Crystal & Symmetry & Functional & Volume per atom [Å³ per atom] \\
\hline
Ni$_{2}$Ir$_{7}$C & #164 & r2SCAN & 12.7 \\